Computed values

With Meep, on r²SCAN+U with the gap of HSE06, we obtain for titanium vanadium oxide (Ti$_{2}$VO$_{4}$) (#12) an extinction ratio of the wire grid at 365 nm of 4.6 dB and a transmission of the wire grid at 365 nm of 78 %.
Calculations on the Mn-Pd compound Mn$_{3}$Pd$_{7}$ (#12) with Meep, on r²SCAN yield an extinction ratio of the wire grid at 365 nm of 29.1 dB and a transmission of the wire grid at 365 nm of 68 %.
With Meep, on r²SCAN with the gap of HSE06, we obtain for Li4IrO4 (I4/m) an extinction ratio of the wire grid at 365 nm of 1.7 dB and a transmission of the wire grid at 365 nm of 91 %.
Calculations on SrAg2In5 (Immm) with Meep, on r²SCAN yield an extinction ratio of the wire grid at 365 nm of 25.4 dB and a transmission of the wire grid at 365 nm of 72 %.
With an index that was given by hand, we obtain for Co2VSi (Fm-3m) (gap: HSE06, wavelength: 365, period: 100, width: 30, height: 150) (remark: with an index that was given by hand) an extinction ratio of the wire grid at 365 nm of 39.0 dB, a transmission of the wire grid at 365 nm of 75 %, a thin-film refractive index (n) at λ = 365 nm of 2.48 and an optical constant k of the film at 365 nm of 5.11.
Calculations on the Ca-Cd compound CaCd$_{2}$ (#74) with Meep, on r²SCAN yield an extinction ratio of the wire grid at 365 nm of 14.2 dB and a transmission of the wire grid at 365 nm of 58 %.
Calculations on zirconium copper germanide (Zr$_{2}$CuGe$_{4}$) (#63) with Meep, on r²SCAN yield an extinction ratio of the wire grid at 365 nm of 36.3 dB and a transmission of the wire grid at 365 nm of 65 %.
With Meep, on r²SCAN, we obtain for B2 MnZn (gap: HSE06, wavelength: 365, period: 100, width: 30, height: 200) an extinction ratio of the wire grid at 365 nm of 59.6 dB and a transmission of the wire grid at 365 nm of 54 %.
Calculations on FNaNiO$_{4}$S (#15) with Meep, on r²SCAN+U with the gap of HSE06 yield an extinction ratio of the wire grid at 365 nm of 0.0 dB and a transmission of the wire grid at 365 nm of 96 %.
Calculations on the Tm-Pd-Tl compound Tm$_{4}$PdTl (#216) with Meep, on r²SCAN yield an extinction ratio of the wire grid at 365 nm of 20.9 dB and a transmission of the wire grid at 365 nm of 64 %.
With Meep, on r²SCAN, we obtain for the La-Zn-Al compound LaZn$_{9}$Al$_{2}$ (#141) an extinction ratio of the wire grid at 365 nm of 31.6 dB and a transmission of the wire grid at 365 nm of 75 %.
With Meep, on r²SCAN+rVV10, we obtain for yttrium mercury telluride (YHg$_{2}$Te) (#63) an extinction ratio of the wire grid at 365 nm of 29.7 dB and a transmission of the wire grid at 365 nm of 66 %.